{"formula": "the Si adatom on Ni/Si-terminated δ-Ni2Si(101)", "case": "ideal cut, lowest-energy termination", "xc": "PBEsol + transition-state theory with r²SCAN vibrations", "remark": "the same calculation in r2SCAN missed its lab check on pure metals' adatoms; a lower path may exist", "log10 D_defect (cm²/s) at 300 °C, ⊥ [010]": -13.2, "log₁₀ δD (surface mass transport, cm³/s, 100 °C, across [010], stoichiometric)": -31.0, "log₁₀ δD (surface mass transport, cm³/s, 300 °C, across [010], stoichiometric)": -23.4, "log₁₀ δD (surface mass transport, cm³/s, 400 °C, across [010], stoichiometric)": -21.3}
{"formula": "the W vacancy on Si-terminated C11b WSi2(112)", "case": "top atoms shifted to the lowest form found in the cut's own cell", "xc": "PBEsol + transition-state theory with r²SCAN vibrations", "remark": "the same calculation in r2SCAN missed its lab check on pure metals' adatoms; its lowest form is Si vacancy plus W vacancy plus Si adatom; a lower path may exist; may depend on the cell's size; this form of the face wouldn't be stable in equilibrium; an unusually large prefactor, for which the harmonic approximation is untested", "log10 D_defect (cm²/s) at 300 °C, ⊥ [11-1]": -37.6}
{"formula": "titanium monosilicide (TiSi)", "sg": "Pnma, No. 62", "case": "V_TiV_Si", "xc": "RPBE + transition-state theory with r²SCAN vibrations", "remark": "the same calculation in r2SCAN missed its lab check on diffusion in compounds; the path runs obliquely to this direction", "log₁₀ of the defect's own diffusivity parallel to c (cm²/s, not multiplied by defect concentration) at 300 °C": -18.0}
{"formula": "Si vacancy on the Si-terminated (101) surface of ThSi2-type LaSi2", "case": "most stable rearrangement of the surface atoms found with 1×1 periodicity", "xc": "RPBE + transition-state theory with r²SCAN vibrations", "remark": "the same calculation in r2SCAN missed its lab check on pure metals' adatoms; a lower path may exist; this form of the face wouldn't be stable in equilibrium", "log10 D_defect (cm²/s) at 300 °C, ⊥ [010]": -15.1}
{"formula": "Al3Hf", "sg": "I4/mmm, No. 139", "case": "Hf_i center, Strukturbericht D0_22", "xc": "RPBE + transition-state theory with r²SCAN vibrations", "remark": "the same calculation in r2SCAN missed its lab check on diffusion in compounds; its lowest form is Hf on Al's site plus Al interstitial; a lower path may exist", "log₁₀ of the defect's own diffusivity parallel to c (cm²/s, not multiplied by defect concentration) at 300 °C": -22.7}